First-principles data

With r²SCAN, we obtain for WPd4Ag (Pmmm) a mass per unit volume of 12.96 g/cc, a ⟨dNN⟩ of 2.682 Å, a lattice parameter a of 2.772 Å, a length of lattice vector b of 3.996 Å, a unit-cell edge length c of 8.295 Å and an average W-site bond length (12 nearest neighbors) of 2.754 Å.
Calculations on tetragonal cadmium germanium nitride (I4̄2d, no. 122) with r²SCAN yield a mass per unit volume of 6.734 g/cc, a ⟨dNN⟩ of 1.967 Å, a lattice parameter a of 4.933 Å, a unit-cell edge length c of 8.638 Å and an average N-site bond length (4 nearest neighbors) of 2.069 Å.
Calculations on Na2Sc2As2O (I4/mmm) with r²SCAN+rVV10 yield a mass per unit volume of 3.627 g/cc, a ⟨dNN⟩ of 2.502 Å, a lattice parameter a of 4.285 Å, a unit-cell edge length c of 15.04 Å and an average Na-site bond length (14 nearest neighbors) of 3.349 Å.
Calculations on orthorhombic CdSr₂RhO₅ (Immm, no. 71) with r²SCAN yield a mass per unit volume of 6.111 g/cc, a ⟨dNN⟩ of 2.163 Å, a lattice parameter a of 3.711 Å, a length of lattice vector b of 5.924 Å, a unit-cell edge length c of 11.63 Å and an average Cd-site bond length (10 nearest neighbors) of 2.810 Å.
Calculations on monoclinic W₂HfS₅Te (Cm, no. 8) with HSE06+D3 yield a mass per unit volume of 7.350 g/cc, a ⟨dNN⟩ of 2.445 Å, a lattice parameter a of 16.14 Å, a length of lattice vector b of 3.308 Å, a unit-cell edge length c of 7.690 Å and a lattice parameter β (conventional cell) of 113.3 degrees.
With r²SCAN, we obtain for Sr4Ni5Pd3Sn2Ge6 (Fmm2) a mass per unit volume of 7.165 g/cc, a ⟨dNN⟩ of 2.631 Å, a lattice parameter a of 8.646 Å, a length of lattice vector b of 8.661 Å, a unit-cell edge length c of 20.26 Å and an average first-shell bond length around the Ni site of 2.504 Å.
Calculations on C18H8N4S2 (C2/m) (at 1 GPa) with r²SCAN+D3(BJ) yield a mass per unit volume of 1.800 g/cc, a ⟨dNN⟩ of 1.243 Å and an average first-shell bond length around the S site of 1.662 Å.
With PBEsol, we obtain for tetragonal Pt₂NiSn (P4/mmm, no. 123) a mass per unit volume of 15.76 g/cc, a ⟨dNN⟩ of 2.763 Å, a lattice parameter a of 3.917 Å, a unit-cell edge length c of 3.899 Å and an average Pt-site bond length (12 nearest neighbors) of 2.766 Å.
Calculations on monoclinic Sn₂H₂Cl₄ (P2₁/c, no. 14) with r²SCAN+rVV10 yield a mass per unit volume of 3.217 g/cc, a ⟨dNN⟩ of 2.022 Å, a lattice parameter a of 7.534 Å, a length of lattice vector b of 6.179 Å, a unit-cell edge length c of 8.830 Å and a lattice parameter β (conventional cell) of 106.8 degrees.
Calculations on LaZn2In (Pmma) with r²SCAN yield a mass per unit volume of 7.167 g/cc, a ⟨dNN⟩ of 2.802 Å, a lattice parameter a of 5.373 Å, a length of lattice vector b of 4.280 Å, a unit-cell edge length c of 7.748 Å and a minimum nearest-neighbour distance for In of 2.860 Å.
Calculations on monoclinic Zr₂Ti₂Si₃ (C2/m, no. 12) with r²SCAN yield a mass per unit volume of 5.057 g/cc, a ⟨dNN⟩ of 2.611 Å, a lattice parameter a of 9.969 Å, a length of lattice vector b of 3.664 Å, a unit-cell edge length c of 7.029 Å and a lattice parameter β (conventional cell) of 112.0 degrees.
With r²SCAN, we obtain for Mg2NiCd (Fm-3m) a mass per unit volume of 5.391 g/cc, a ⟨dNN⟩ of 2.801 Å, a lattice parameter a of 6.469 Å and an average Cd-site bond length (8 nearest neighbors) of 2.801 Å.
With r²SCAN, we obtain for tetragonal ordered Ge₀.₆Sn₀.₄Se (I4/mmm, no. 139) a mass per unit volume of 5.673 g/cc, a ⟨dNN⟩ of 2.725 Å, a lattice parameter a of 4.107 Å, a unit-cell edge length c of 29.52 Å and an average Ge-site bond length (6 nearest neighbors) of 2.900 Å.
Calculations on monoclinic Se₃Te₂ (Cc, no. 9) with rev-vdW-DF2 yield a mass per unit volume of 4.691 g/cc, a ⟨dNN⟩ of 2.527 Å, a lattice parameter a of 8.762 Å, a length of lattice vector b of 13.74 Å, a unit-cell edge length c of 6.484 Å and a lattice parameter β (conventional cell) of 116.8 degrees.
With r²SCAN, we obtain for tetragonal Mn₃Fe₃PtCo (P4mm, no. 99) a mass per unit volume of 9.056 g/cc, a ⟨dNN⟩ of 2.621 Å, a lattice parameter a of 3.707 Å, a unit-cell edge length c of 7.825 Å and an average Co-site bond length (12 nearest neighbors) of 2.661 Å.
With PBEsol, we obtain for MnCo2Tl3 (P4/mmm) a mass per unit volume of 13.17 g/cc, a ⟨dNN⟩ of 2.759 Å, a lattice parameter a of 3.161 Å, a unit-cell edge length c of 9.921 Å and an average first-shell bond length around the Tl site of 2.932 Å.
Calculations on trigonal Cd₂ZnO₃ (P3̄m1, no. 164) with r²SCAN yield a mass per unit volume of 7.799 g/cc, a ⟨dNN⟩ of 2.262 Å, a lattice parameter a of 3.224 Å, a unit-cell edge length c of 7.999 Å and an average Cd-site bond length (6 nearest neighbors) of 2.345 Å.
Calculations on monoclinic MgCu₂In₂S₅ (Cc, no. 9) with r²SCAN yield a mass per unit volume of 4.183 g/cc, a ⟨dNN⟩ of 2.354 Å, a lattice parameter a of 6.785 Å, a length of lattice vector b of 19.73 Å, a unit-cell edge length c of 6.784 Å and a lattice parameter β (conventional cell) of 108.8 degrees.
Calculations on trigonal AuCu₄In₃ (P3m1, no. 156) with r²SCAN yield a mass per unit volume of 9.578 g/cc, a ⟨dNN⟩ of 2.637 Å, a lattice parameter a of 3.077 Å, a unit-cell edge length c of 16.82 Å and an average Au-site bond length (12 nearest neighbors) of 2.862 Å.
With PBEsol, we obtain for tetragonal Cu₉InSn₂ (P4/mmm, no. 123) a mass per unit volume of 9.292 g/cc, a ⟨dNN⟩ of 2.683 Å, a lattice parameter a of 3.799 Å, a unit-cell edge length c of 11.45 Å and an average Cu-site bond length (12 nearest neighbors) of 2.690 Å.
Calculations on orthorhombic SRO (Imma, no. 74) with r²SCAN yield a mass per unit volume of 6.447 g/cc, a ⟨dNN⟩ of 2.088 Å, a lattice parameter a of 5.535 Å, a length of lattice vector b of 7.825 Å, a unit-cell edge length c of 5.630 Å and an average Ru-site bond length (6 nearest neighbors) of 1.990 Å. Experimentally, SrRuO3 (orthorhombic, Pnma) has a density of 6.484 g/cm³.
With PBEsol, we obtain for rhombohedral lutetia (R3̄c, no. 167) a mass per unit volume of 9.788 g/cc, a ⟨dNN⟩ of 2.178 Å, a lattice parameter a of 5.624 Å, a unit-cell edge length c of 14.79 Å and an average Lu-site bond length (6 nearest neighbors) of 2.236 Å. When Lu2O3 (phase not stated) is measured, the density is 9.42 g/cm³ (cubic).
With r²SCAN, we obtain for rhombohedral PbGe₃Te₄ (R3̄m, no. 166) a mass per unit volume of 6.799 g/cc, a ⟨dNN⟩ of 3.027 Å, a lattice parameter a of 4.306 Å, a unit-cell edge length c of 42.69 Å and an average Pb-site bond length (6 nearest neighbors) of 3.236 Å.
With r²SCAN, we obtain for KRhBr6 (R-3) a mass per unit volume of 4.569 g/cc, a ⟨dNN⟩ of 2.603 Å, a lattice parameter a of 9.406 Å, a unit-cell edge length c of 8.841 Å and an average first-shell bond length around the Br site of 2.468 Å.
With PBEsol, we obtain for orthorhombic Hf₃Pb₃C₄Ge₂ (Pmm2, no. 25) a mass per unit volume of 9.250 g/cc, a ⟨dNN⟩ of 2.316 Å, a lattice parameter a of 3.584 Å, a length of lattice vector b of 3.649 Å, a unit-cell edge length c of 18.54 Å and an average first-shell bond length around the Hf site of 2.354 Å.
Calculations on tetragonal PuOs₂Ge₂ (I4/mmm, no. 139) with PBEsol yield a mass per unit volume of 14.66 g/cc, a ⟨dNN⟩ of 2.590 Å, a lattice parameter a of 4.144 Å, a unit-cell edge length c of 10.15 Å and an average Ge-site bond length (5 nearest neighbors) of 2.452 Å.
With PBEsol, we obtain for monoclinic K₇Au₅Sb₄O₁₆ (P2, no. 3) a mass per unit volume of 6.641 g/cc, a ⟨dNN⟩ of 2.148 Å, a lattice parameter a of 7.668 Å, a length of lattice vector b of 7.064 Å, a unit-cell edge length c of 9.246 Å and a lattice parameter β (conventional cell) of 91.94 degrees.
With PBEsol, we obtain for FeCu7 (Fm-3m) a mass per unit volume of 9.022 g/cc, a ⟨dNN⟩ of 2.535 Å, a lattice parameter a of 7.170 Å and an average Cu-site bond length (12 nearest neighbors) of 2.535 Å.
With r²SCAN, we obtain for rhombohedral InGa₆Sb₇ (R3m, no. 160) a mass per unit volume of 5.519 g/cc, a ⟨dNN⟩ of 2.666 Å, a lattice parameter a of 4.382 Å, a unit-cell edge length c of 75.22 Å and an average Sb-site bond length (4 nearest neighbors) of 2.685 Å.
Calculations on monoclinic PbHg₄S₃Se₂ (C2/m, no. 12) with r²SCAN yield a mass per unit volume of 9.053 g/cc, a ⟨dNN⟩ of 2.787 Å, a lattice parameter a of 13.34 Å, a length of lattice vector b of 4.038 Å, a unit-cell edge length c of 9.839 Å and a lattice parameter β (conventional cell) of 119.0 degrees.
With PBEsol, we obtain for Pb2ZnNSb (P21/m) a mass per unit volume of 8.516 g/cc, a ⟨dNN⟩ of 2.375 Å, a lattice parameter a of 6.453 Å, a length of lattice vector b of 3.640 Å, a unit-cell edge length c of 10.54 Å and a lattice parameter β (conventional cell) of 104.2 degrees.
Calculations on cubic Ba₂MgRhO₆ (Fm3̄m, no. 225) with r²SCAN (remark: not the ground state) yield a mass per unit volume of 6.316 g/cc, a ⟨dNN⟩ of 2.137 Å, a lattice parameter a of 8.060 Å and an average Ba-site bond length (12 nearest neighbors) of 2.851 Å.